| Formula | System | Method | Remark | Contribution of the assigned motion to the band [%] |
|---|---|---|---|---|
| bare Ru(0001) | band of the bend of CH bonded to two C and Co (mixed with the C-C stretch of CH bonded to two C and Co; the highest in wavenumber of 6 such; 2 modes per cell) at the reacting site after the step CoCp(CO)2 → Co(C5H5)(CO)* + CO*, 1.0 nm² cell | r2SCAN+rVV10 | the product may have lower forms | 61 |